the reaction Cu(dmap)2* → Cu(CH3N(CH3)CH2C(CH3)O)(dmap)* + H* on Al-terminated θ-CuAl2(001) precovered with 16.4 H per nm², 1.83 nm² cell, dmap: 1-dimethylamino-2-propoxide by rev-vdW-DF2 (remark: this method missed its lab check on clean surfaces' barriers; the surface itself rearranges; a bond is so stretched that an adsorbate may be little more than its pieces; the layer rearranges into a higher form than its reference, and a lower one may exist; an adsorbed state may be short-lived; it may split as it lands; the saddle has no imaginary mode on a rigid slab; may include a further rebuilding of the surface) → activation barrier from the adsorbed reactant 1.99 eV
reaction Ru(chd)(CO)3* → Ru(CO)3* + chd* on Ru(10-15) precovered with 5.9 CO per nm², 1.69 nm² cell, chd: 1,3-cyclohexadiene by RPBE//rev-vdW-DF2 (remark: the barrier may be far too high, as the path may not begin at the reactant's lowest pose; DFT didn't follow the whole path) → activation barrier from the adsorbed reactant 2.07 eV
Zn(C₂H₅)₂* dissociation into Zn(C₂H₅)* and C₂H₅* on Cl-precovered Ir(111) (6.8 Cl/nm²), 1.03 nm² surface supercell by rev-vdW-DF2 (remark: this method missed its lab check on clean surfaces' barriers; an adsorbed state may be short-lived; it may split as it lands; the saddle is mainly another motion than the bond's breaking) → activation barrier from the adsorbed reactant 0.02 eV